formula & space group & system & method & remark & result \\
\hline
stannite-type Cu$_2$ZnSiTe$_4$ & - & Cu-site Re, 1-in-10 replacement & r2SCAN meta-GGA & doubtful & substitution energy 3.9 eV \\
Ru$_3$CoNi$_2$Al$_6$ & Amm2 & neutral Ru monovacancy (next to 8 Al, 1 Ni and 5 Ru), 24-atom supercell, referenced to the pure elements & GGA-PBEsol & - & defect formation energy 1.4 eV \\
α-nickel(II) molybdate & - & O-site H (site 5 of 5), 1-in-16 replacement & r2SCAN meta-GGA & - & substitution energy 3.7 eV \\
(010)-oriented Ge$_5$Si$_3$C$_2$ surface & Imm2 & film 7.3 angstroms in thickness & DFT-LDA & - & density of states within about 0.2 eV of the Fermi level 0.208 states/eV per atom \\
AtCoO$_{6}$Pb & P312 & (11-20) surface, slab thickness = 5.2 Å & r²SCAN+rVV10 & - & ionization potential 5.9 eV \\
(100)-oriented BaRuPF surface & P4/nmm & film 10.2 angstroms in thickness & r2SCAN meta-GGA & - & surface energy 1.1 J/m² \\
AgBiF$_4$ & I4$_1$md & - & HSE06 hybrid DFT & - & theoretical band gap 4.7 eV \\
(11$\bar{2}$0)-oriented Co$_2$NiAl$_3$ surface & P3m1 & film 4.0 angstroms in thickness & GGA-PBEsol & - & surface energy 1.9 J/m² \\
In$_6$P$_2$As$_3$Sb & P1 & neutral As on the In site (site 6 of 6), 24-atom supercell, referenced to the pure elements & WC & doubtful: it includes the strain energy of another functional's geometry & defect formation energy 1.5 eV \\
ZrPd$_3$ & Pm$\bar{3}$m & neutral Zr monovacancy, 32 atoms/cell & GGA-PBEsol & doubtful: the average over energy may be far from the value at the Fermi level itself, and can even change the other way & density of states within about 0.4 eV of the Fermi level 0.279 states/eV per atom \\
Pb$_2$MgGeSe$_2$S$_2$ & C2 & - & GGA-PBEsol & - & volume 23 Å³ per atom \\
Mn2Fe4CoNiPd4 & Pmm2 & - & HSE06 hybrid DFT & doubtful: it includes the strain energy of another functional's geometry & energy of formation -0.3 eV per atom \\